When Nb2SeS2 (P1, #1) is calculated with r2SCAN+rVV10, the formation energy is -1.20 eV per atom. We ran r²SCAN on Co2Rh intermetallic (Fd-3m, #227) and found that its density is 10.17 g/cm³, its energy above competing phases is -14 meV/atom, its cohesive energy is 5.00 eV/atom and its states at Fermi level is 0.62 per eV per atom. We ran r²SCAN on YThFe2B2 (P4mm) and found that its largest atomic moment is 1.79 μB, its magnetisation is 0.36 T, its size of the spin polarisation at Fermi level is 50 % and its lead of parallel spins over the best other order is 14.7 meV per magnetic atom. We ran r2SCAN+U on BaNi2HfO6 (Pmma) (remark: the magnetic order is undecided) and found that its largest atomic moment is 1.38 μB, its magnetisation is 0.19 T, its size of the spin polarisation at Fermi level is 100 % and its lead of parallel spins over the best other order is 0.0 meV per magnetic atom. When CuMg3Ni2O6 (Cm) is calculated with r2SCAN+U, the bulk modulus is 179 GPa. We ran r²SCAN on the lithium magnesium selenide Li6MgSe4 (P-42m, #111) and found that its shear modulus is 25 GPa and its Young's modulus is 60 GPa. We ran r²SCAN on Zn4SiN4 (Cmcm) and found that its magnetic moment is 0.00 μB per atom. We ran r²SCAN on NaReSiO6 (C2/c) and found that its magnetic moment is 0.00 μB per atom. When the copper nickel oxide Cu4NiO5 (C2/c, #15) is calculated with r2SCAN+U, the formation energy is -0.87 eV per atom. We ran r2SCAN+U on the indium titanium oxide InTiO3 (P2/m, #10) and found that its calculated band gap is 2.24 eV. We ran r²SCAN on the (10-10) surface of KNdAg6Sc3NbO12 (P312) (remark: may be polar) and found that its surface energy is 0.89 J/m². We ran r²SCAN on the gadolinium zirconium oxide GdZrO4 (P21/c, #14) (remark: the magnetic order is undecided) and found that its largest atomic moment is 6.84 μB, its magnetisation is 0.00 T and its lead of parallel spins over the best other order is 0.0 meV per magnetic atom.